1. Al2CuLiS4 (I-4): r²SCAN net magnetic moment 0.00 μB per atom
2. Li2TeF6 (P-31m): r²SCAN formation energy -2.61 eV per atom
3. Ca2VN3 (C2/c): r²SCAN bulk modulus 103 GPa
4. Ir2LaB2 (Fddd): r²SCAN bulk modulus 197 GPa
5. PbCo4Th (I-4m2): r²SCAN net magnetic moment 1.01 μB per atom
6. Re4V5S (Cmcm): r²SCAN net magnetic moment 0.00 μB per atom
7. WGaTe3 (P3): r2SCAN+D4 volume 28.8 Å³ per atom
8. Y5IrSn3 (Pnma): r²SCAN bulk modulus 70 GPa